| compound | symmetry | case | theory | result |
|---|---|---|---|---|
| MgSiAsP | I212121 | (012)-oriented surface | r2SCAN meta-GGA | specific surface energy 0.8 J/m^2 |
| tetragonal TiBe12 | - | (110)-oriented surface | r2SCAN meta-GGA | specific surface energy 2.5 J/m^2 |
| Hf3Zr2Ga3 | P63/mcm | (10-12)-oriented surface | r2SCAN meta-GGA | E_ads(F) from r2SCAN -2.796 eV |
| K2GeSe3 | P-1 | (101)-oriented surface | HSE06, as a correction to r2SCAN+rVV10 | ionization energy of the lowest-energy surface (HSE06) 5.27 eV; electron affinity (EA) from the HSE06 hybrid functional 2.57 eV |
| Na3Ca2TaO6 | Fddd | ion: O, by: vacancy, directions: 3 | a learned potential (on structures that it relaxed and DFT didn't) | 3D percolation barrier for oxygen vacancy hopping, computed with a machine-learning force field (MLFF) 2.61 eV |
| Cd2ZnSe2S | Cmc21 | O_i | r2SCAN+rVV10 | binding energy of an extra oxygen atom to the host lattice 0.14 eV; relaxation volume of one O interstitial 9.4 Å^3; change in the cell's net magnetic moment due to a single oxygen interstitial 0.00 μB |
| BaPbSi2O6 | P21 | - | HSE06 hybrid DFT | calculated E_g^dir 4.89 eV |
| Ca2Zn17 | R-3m | - | r2SCAN meta-GGA | net spin moment 0.0 μ_B/atom |
| CoP3 skutterudite | - | (301)-oriented surface, spin-restricted | r2SCAN meta-GGA | specific surface energy 1.7 J/m^2 |
| leiteite ZnAs2O4 | - | - | r2SCAN+U, scaled to measurement | Mn²⁺ emission energy (r2SCAN+U) 2.15 eV |
| petříčekite (CuSe2) | - | (010)-oriented surface | r2SCAN meta-GGA | r2SCAN molecular adsorption energy of CH4 -0.07 eV |
| Sc6Rh2Sn | Immm | - | r2SCAN meta-GGA | E_f -0.7 eV atom⁻¹ |